Computed values

CuZn2F8 (C2/m) was studied in r2SCAN (remark: without LO-TO splitting), where its highest phonon wavenumber at q = 0 (without LO–TO splitting) equals 547 1/cm.
Within r2SCAN and HSE06, Li2NbF6 (P-31m) is found to have a static dielectric constant of 8.
Na2C3O2 (C2/c) was studied in r2SCAN, where its specific isochoric heat capacity c_v at T = 298 K equals 1.07 J g⁻¹ K⁻¹.
CuV(PO4)2 (P21/m) (at T = 600 K) was studied in r2SCAN, where its median speed of heat-carrying phonons along the lowest-κ direction equals 1.7 km s⁻¹ and its median relaxation time τ of the heat carriers in the most thermally resistive direction equals 5.0 ps.
Within r2SCAN, Ga2TeS2 (I41md) is found to have a powder SHG coefficient of 5.95 pm/V, a maximum second-order NLO coefficient d for co-polarized fundamental and SH waves of 11.1 pm/V and a Miller coefficient of 0.047 pm/V.
Zr2Pt2AlSb (I-42d) was studied in HSE06 with spin–orbit coupling, where its a-axis electrical conductivity per relaxation time σ/τ of the undoped material at 900 K equals 0.0033 ×10¹⁸ per Ω m s and its ratio of c-axis electrical conductivity to relaxation time at 900 K without doping equals 0.0025 ×10¹⁸ per Ω m s.
Au3ScO6 (P-1) was studied in r2SCAN, where its average Au vibrational frequency ω_av equals 157 1/cm, its average Sc vibrational frequency ω_av equals 253 1/cm and its average O vibrational frequency ω_av equals 473 1/cm.
Ag2Bi2PdO6 (C2/m) was studied in r2SCAN (remark: has imaginary modes; without LO-TO splitting), where its highest phonon wavenumber at q = 0 (without LO–TO splitting) equals 550 1/cm.